Calculated properties

Sc4HfN5 in I4/m
functional: r²SCAN
volumetric mass density: 6.25 g/cm^3
decomposition energy (negative if stable): -1 meV per atom
cohesive energy per atom: 6.84 eV per atom
total density of states (TDOS) at EF: 0.14 per eV per atom

Ra2TiSi2O8 in P4bm
functional: HSE
calculated lowest direct bandgap: 5.81 eV
bandgap calculated with spin–orbit coupling (SOC): 5.72 eV

CuSbTeSe in Pnma
functional: HSE
calculated lowest direct bandgap: 1.29 eV

InZr2Se4 in P2/m
functional: r²SCAN
ρph(300 K) along the best-conducting direction (r2SCAN, SOC-corrected where applicable): 75.60 micro-ohm cm